With RPBE, we obtain for interstitial B at the metastable form of the coincidence interface of RuAl(110) with O-terminated α-quartz SiO2(0001) (A = 1.26 nm² per solute, coincidence lattice of 10:6 surface meshes, azimuthal rotation 0°, SiO₂ strained by 1.1% and -1%) (remark: not checked against measurements; an idealized interface, with no sites tried inside the SiO2; the partner has distorted; the clean interface may be only metastable; it's nearly two separate defects in one place; may depend strongly on the coverage; the host has moments that may be an artifact; the interface was relaxed in a higher electronic state) an E_seg at the most stable site, relative to a bulk RuAl interstitial site (negative = bound) of -1.97 eV.